formula, space group, system, theory, remark, result, observed
Ca2PtPd, P4/mmm, -, HSE12s, -, softest optical mode frequency at q = 0 (negative if unstable) 66.68 1/cm, -
InAlSb2, C222, -, MACE-MPA-0 (machine-learned potential), -, volume per atom 26.1 Å^3/atom, -
full-Heusler Co2FeAl, -, "biaxial ε∥ = -1%, (001) plane", HISS, -, magnetization M 1.39 μB per atom, "unstrained Co2FeAl (L2_1, Fm-3m): saturation moment per atom = 1.32 μB (4 K)"
MnFeZn4, P4/mmm, -, DFT-r2SCAN, -, DOS within ~0.2 eV of EF 0.453 states/eV per atom; spin polarisation of the electronic states near the Fermi level -45.58 %; maximum site-projected spin moment 3.890 μ_B, -
CdZn3S3Te, P3m1, uniaxial strain ∥ [1-100]: -1.5%, DFT-HSE06, without LO-TO splitting, highest optical phonon frequency at Γ 334 1/cm, -
Ge13C, I-4m2, -, GFN1-xTB (tight binding), -, calculated energy gap 0.00 eV, -
TiCoGe2Si2, R3m, -, DFT-r2SCAN, -, volume per atom 15.3 Å^3/atom, -
Mo2InC, R3m, -, PET-MAD-S 1.6 (machine-learned potential), -, GH 82.85 GPa; E_VRH 214.1 GPa; elastic stiffness constant C11 265.3 GPa; elastic stiffness constant C12 116.1 GPa; elastic stiffness constant C13 112.6 GPa; elastic stiffness constant C33 337.8 GPa, -
Cd4Zn3S6Se, R3m, at 2 GPa, r2SCAN+D3(BJ), -, calculated minimum direct energy gap 1.294 eV, -
Rh5CuAl4, P4/mmm, -, SCAN, doubtful: it includes the strain energy of another functional's geometry, formation energy per atom -1.06 eV/atom, -
MgNiO2, Pmmm, -, DFT-PBEsol, -, K0 189 GPa, -
SrMg, Pmma, -, AM05, -, DOS within ~0.4 eV of EF 0.892 states/eV per atom, -
Mg2LaBiO6, R-3, -, DFT-PBEsol, -, elastic stiffness constant C13 75.01 GPa; elastic stiffness constant C33 206.1 GPa; elastic stiffness constant C44 61.87 GPa; ν_VRH 0.280; isotropic aggregate VP 5.972 km/s; aggregate shear-wave velocity VS 3.303 km/s, -
Cu2ZnSiS2Se2, Fmm2, -, rev-vdW-DF2, -, calculated minimum direct energy gap 0.692 eV, -
AgPdP, F-43m, -, MACE-MPA-0 (machine-learned potential), -, softest optical mode frequency at q = 0 (negative if unstable) 99.35 1/cm, -
WPtRu, P4/nmm, in the WPtCu lattice, DFT-r2SCAN, doubtful, intraband plasma frequency ωp (E ∥ c) 2.679 eV, -
Se2S, C2, -, optPBE-vdW, doubtful: it relaxed to a cell whose proportions differ from the given one's by over 8%; without LO-TO splitting, highest optical phonon frequency at Γ 304 1/cm, -
Sn2SiC, Cm, -, DFT-HSE06, -, calculated energy gap 0.00 eV, -
1T-PdSe2, P-3m1, +2% uniaxial strain along [0001], PBEsol+DMFT, -, largest lasting magnetic moment of any d shell in the paramagnetic regime 0.032 μ_B; largest equal-time local magnetic moment of any d shell 0.966 μ_B; quasiparticle mass enhancement factor m*/mb 1.036, -
Rb2HgZnF6, Fm-3m, -, vdW-DF-cx, -, calculated energy gap 2.07 eV, -
K2AuCuSe2, C2/m, -, r2SCAN+D3(BJ)-ATM, -, softest optical mode frequency at q = 0 (negative if unstable) 24.58 1/cm; mean high-frequency relative permittivity 4.904; long-wavelength refractive index n∞ averaged over polarisation directions 2.214, -
W2IrCo, I4/mmm, -, DFT-r2SCAN, -, cell length a 3.810 Å; c lattice constant 7.684 Å; volumetric mass density 18.43 g/cm^3; average nearest-neighbor distance ⟨dNN⟩ 2.694 Å, -
CuAg2In, I4/mmm, -, r2SCAN+rVV10, -, formation energy per atom 0.02 eV/atom, -
SnGeSeTe, Pmc21, -, rVV10, -, cell length a 4.199 Å; unit-cell edge length b 4.862 Å; c lattice constant 11.64 Å; volumetric mass density 5.561 g/cm^3; average nearest-neighbor distance ⟨dNN⟩ 2.759 Å, -
KLaTe2, R-3m, -, rev-vdW-DF2, -, calculated minimum direct energy gap 2.079 eV, -
pyrochlore Lu2Ti2O7, -, -, DFT-HSE06, -, calculated minimum direct energy gap 4.364 eV, -
NbTe, P-6m2, -, DFT-PBEsol, without LO-TO splitting, highest optical phonon frequency at Γ 239 1/cm, -
BeCdSe2, Pna21, -, DFT-r2SCAN, -, formation energy per atom -0.83 eV/atom, -
CdZn3Se3Te, Pmm2, "ε = +2.4% along [010], all other strain components zero", PET-OMat-S (machine-learned potential), without LO-TO splitting, highest optical phonon frequency at Γ 204 1/cm, -
Ta2MoWN4, Amm2, -, PET-OMat-S (machine-learned potential), -, aggregate shear-wave velocity VS 3.687 km/s; θD from the mean sound velocity 556.0 K, -
K3AlGa2O6, C2/m, -, CAM-B3LYP, -, calculated minimum direct energy gap 8.801 eV, -
RbLi2BiBr3Cl3, P1, "biaxial ε∥ = +1%, (100) plane", DFT-HSE06, -, calculated minimum direct energy gap 4.560 eV, -